Al2CoTa3C [Fd-3m] was studied in DFT (PBE), where its net magnetization equals 0.00 μ_B/atom.
Within rSCAN, MnSe [P6_3/mmc] is found to have a net magnetization of 0.00 μ_B/atom.
Cr3Ta2CN4 [Amm2] (keeping the Ta2Nb3CN4 lattice) was studied in revPBE, where its net magnetization equals 0.18 μ_B/atom.
CuO2 [Fd-3m] (-1% biaxial strain in the (001) plane) was studied in DFT (PBEsol), where its net magnetization equals 0.00 μ_B/atom.
Within DFT (r2SCAN), MnCaO3 [Pnma] (alternating spin-up and spin-down (001) planes) is found to have a net magnetization of 0.00 μ_B/atom.
CoAg5F8 [R-3m] was studied in DFT (r2SCAN), where its net magnetization equals 0.29 μ_B/atom.
A freestanding sheet of FeMnBr4 (ΔL/L0 = +4% along the in-plane direction orthogonal to a shortest lattice vector, other dimensions clamped) was studied in RPBE, where its net magnetization equals 1.50 μ_B/atom.
MnS [R-3m] (-0.8% uniaxial strain along [0001]) was studied in PBE+rVV10L+U, where its net magnetization equals 0.00 μ_B/atom.